Task: estimate the GGA-PBEsol result for RhCo<sub>3</sub> (No. 221).
Answer: net magnetic moment 1.46 μB per atom

Q: What does GGA-PBEsol give for NaInSTe (No. 24)?
A: The formation energy is -0.68 eV per atom.

Q: What does PBE+D3(BJ) give for AlB7N8 (Imm2) (at 2 GPa)?
A: The lattice constant a is 2.572 Å, the lattice constant b is 24.73 Å, the lattice constant c is 4.524 Å, the density is 2.479 g/cm³, the mean distance to the nearest neighbour is 1.474 Å and the shortest distance from Al to its first shell of neighbours is 1.612 Å.

Q: What does HSE06@PBE give for HgTe (No. 154)?
A: The calculated smallest direct gap is 1.275 eV.
As measured, HgTe (zincblende, F-43m) has a band gap of 0.0 eV (298 K, zero-gap, direct).

Task: estimate the PET-OMat-S (machine-learned potential) result for Zr4AlN3 (P63/mmc).
Answer: volume 14.3 Å³ per atom

Task: estimate the r²SCAN result for Hf<sub>4</sub>Zr<sub>3</sub>N<sub>7</sub> (No. 166) (ε_[0001] = +1%, uniaxial).
Answer: density of states within about 0.4 eV of the Fermi level 0.291 states/eV per atom

Q: What does GFN1-xTB (tight binding) give for B2NP (P3m1) (at 4 GPa)?
A: The volume is 9.4 Å³ per atom.

Q: What does GGA-PBE give for Tl3Mg (P63/mmc)?
A: The volume is 29.0 Å³ per atom.